Simulation summary

Task: estimate the DFT (PBEsol) result for the Sn_Cu defect in CuAl2O4 [No. 141] (1 of 4 replaced).
Answer: mean density of states in a window of roughly ±0.4 eV centred on E_F 0.399 states/eV per atom, degree of spin polarisation around E_F -46.11 %, net spin magnetic moment per cell 1.003 μB and maximum site-projected spin moment 0.297 μB

Q: What does r2SCAN+rVV10 give for the Mg_Ti defect in CaTi2O4 [No. 63] (1 of 12 replaced)?
A: The mean density of states in a window of roughly ±0.4 eV centred on E_F is 0.360 states/eV per atom.

Q: What does DFT (r2SCAN) give for Sc2CoGa [No. 225] (remark: not the ground state; doubtful: the average over energy may be far from the value at the Fermi level itself, and can even change the other way)?
A: The mean density of states in a window of roughly ±0.4 eV centred on E_F is 0.464 states/eV per atom.

Task: estimate the DFT (PBEsol) result for the V_Rh^0 defect (4-fold site) in Rh5PdSe8 [No. 119] (28 atoms per supercell).
Answer: mean density of states in a window of roughly ±0.4 eV centred on E_F 0.548 states/eV per atom

Task: estimate the DFT (PBEsol) result for the Pt_Pd defect in VPd3 [No. 194] (1 of 18 replaced).
Answer: mean density of states in a window of roughly ±0.4 eV centred on E_F 0.929 states/eV per atom, degree of spin polarisation around E_F 44.09 %, net spin magnetic moment per cell 6.155 μB and maximum site-projected spin moment 0.965 μB

Task: estimate the hybrid DFT (HSE06) result for the P_Te defect in Pd2BiTe3 [No. 164] (1 of 18 replaced).
Answer: mean density of states in a window of roughly ±0.4 eV centred on E_F 0.394 states/eV per atom

Q: What does WC give for UPtGa5 [No. 123] (remark: not the ground state)?
A: The mean density of states in a window of roughly ±0.4 eV centred on E_F is 0.947 states/eV per atom.

Q: What does DFT (LDA) give for the H_i^0 defect in La3IrAu [No. 63] (30 atoms per supercell)?
A: The mean density of states in a window of roughly ±0.4 eV centred on E_F is 0.921 states/eV per atom.

Task: estimate the DFT (PBEsol) result for Y2NiZn [Fm-3m].
Answer: mean density of states in a window of roughly ±0.4 eV centred on E_F 0.687 states/eV per atom, VRH shear modulus G 36.86 GPa, Hill Young's modulus E_H 95.87 GPa, second-order elastic constant C11 129.5 GPa, second-order elastic constant C12 55.39 GPa and second-order elastic constant C44 36.71 GPa

Task: estimate the r2SCAN+D3(BJ)+SOC result for the Ti_Au^0 defect in TiAu2Sn [No. 123] (32 atoms per supercell).
Answer: mean density of states in a window of roughly ±0.4 eV centred on E_F 0.661 states/eV per atom

Task: estimate the DFT (PBEsol) result for HfRh2Ga [No. 139].
Answer: mean density of states in a window of roughly ±0.4 eV centred on E_F 0.285 states/eV per atom

Task: estimate the DFT (PBEsol) result for the Co_Fe defect (next to 4 Fe and 8 Ni) in MnFe6PtNi2 [No. 99] (8.33% Co substitution) (remark: doubtful).
Answer: mean density of states in a window of roughly ±0.4 eV centred on E_F 1.045 states/eV per atom, degree of spin polarisation around E_F -20.61 %, net spin magnetic moment per cell 27.2 μB and maximum site-projected spin moment 2.769 μB

Task: estimate the N12 result for the P_As defect in Sc2CoAs [No. 38] (1 of 6 replaced).
Answer: mean density of states in a window of roughly ±0.4 eV centred on E_F 0.742 states/eV per atom

Q: What does DFT (r2SCAN) give for the V_Mo^0 defect (site 2 of 3) in Zr2TiMo3N6 [No. 149] (36 atoms per supercell)?
A: The mean density of states in a window of roughly ±0.4 eV centred on E_F is 0.357 states/eV per atom.

Q: What does HSEsol give for V substituting for Ni in L12 Ni3Sn [Pm-3m] (1 in 24) (remark: doubtful: the cells may be in different spin or electronic states, so their differences needn't come from the stated change)?
A: The mean density of states in a window of roughly ±0.4 eV centred on E_F is 0.259 states/eV per atom and the net spin magnetic moment per cell is 10.72 μB.

Q: What does DFT (PBEsol) give for Sc4ZnC2Bi [P-6m2]?
A: The mean density of states in a window of roughly ±0.4 eV centred on E_F is 0.598 states/eV per atom.

Q: What does PBEsol+SOC give for L11 PtCu [No. 166]?
A: The mean density of states in a window of roughly ±0.4 eV centred on E_F is 0.537 states/eV per atom.

Q: What does DFT (r2SCAN) give for the Bi_Mn defect in MnAl [No. 123] (25% Bi substitution)?
A: The mean density of states in a window of roughly ±0.4 eV centred on E_F is 0.564 states/eV per atom, the degree of spin polarisation around E_F is -33.24 %, the net spin magnetic moment per cell is 9.371 μB and the maximum site-projected spin moment is 3.326 μB.

Q: What does r2SCAN+SOC give for the Cl_S defect in Ag2CuSbS4 [No. 121] (1 of 16 replaced)?
A: The mean density of states in a window of roughly ±0.4 eV centred on E_F is 0.324 states/eV per atom.

Q: What does rVV10 give for BaAu3Ge [P4/nmm]?
A: The mean density of states in a window of roughly ±0.4 eV centred on E_F is 0.383 states/eV per atom.

Q: What does DFT (PBEsol) give for the In_Ge defect in CaCo2SiGe [No. 107] (11.1% In substitution)?
A: The mean density of states in a window of roughly ±0.4 eV centred on E_F is 0.528 states/eV per atom.

Task: estimate the DFT (r2SCAN) result for the V_Ti^0 defect (site 3 of 3) in Ti6TaAlC4 [No. 187] (48 atoms per supercell).
Answer: mean density of states in a window of roughly ±0.4 eV centred on E_F 0.466 states/eV per atom

Q: What does hybrid DFT (HSE06) give for a neutral Co-on-Ir antisite in ZrIrCo4 [F-43m] (24-atom cell)?
A: The mean density of states in a window of roughly ±0.4 eV centred on E_F is 0.472 states/eV per atom, the degree of spin polarisation around E_F is -12.86 %, the net spin magnetic moment per cell is 31.8 μB and the maximum site-projected spin moment is 2.077 μB.

Task: estimate the hybrid DFT (HSE06) result for the Ge_Sc^0 defect in ScNbGe [No. 139] (30 atoms per supercell).
Answer: mean density of states in a window of roughly ±0.4 eV centred on E_F 0.555 states/eV per atom

Task: estimate the DFT (r2SCAN) result for the Hf_Zr^0 defect in Ca2HfZrSb4 [No. 10] (32 atoms per supercell).
Answer: mean density of states in a window of roughly ±0.4 eV centred on E_F 0.204 states/eV per atom

Q: What does AM05+SOC give for Mo3Co [No. 223]?
A: The mean density of states in a window of roughly ±0.4 eV centred on E_F is 1.180 states/eV per atom, the maximum site-projected spin moment is 0.964 μB and the highest atom-resolved orbital moment m_L in absolute value is 0.074 μB.

Task: estimate the optB88-vdW result for the Hf_Ti defect in anti-rutile Ti2N (12.5% Hf substitution).
Answer: mean density of states in a window of roughly ±0.4 eV centred on E_F 0.528 states/eV per atom

Task: estimate the DFT (PBEsol) result for a neutral Zn-on-Si antisite in Nb4ZnSi [P4/mcc] (24-atom cell).
Answer: mean density of states in a window of roughly ±0.4 eV centred on E_F 0.706 states/eV per atom

Q: What does DFT (r2SCAN) give for Lu2Ni2Sn [P4/mbm]?
A: The mean density of states in a window of roughly ±0.4 eV centred on E_F is 0.585 states/eV per atom.

Task: estimate the r2SCAN+SOC result for the Li_Zn defect (4-fold site) in Ba2MgZn3Si4 [No. 115] (1 of 12 replaced).
Answer: mean density of states in a window of roughly ±0.4 eV centred on E_F 0.261 states/eV per atom

Task: estimate the DFT (PBEsol) result for MnPt2Sn4 [No. 166].
Answer: mean density of states in a window of roughly ±0.4 eV centred on E_F 0.417 states/eV per atom, degree of spin polarisation around E_F -15.57 % and maximum site-projected spin moment 3.402 μB

Q: What does DFT (LDA) give for Co4PdSe8 [I-4m2]?
A: The mean density of states in a window of roughly ±0.4 eV centred on E_F is 0.600 states/eV per atom.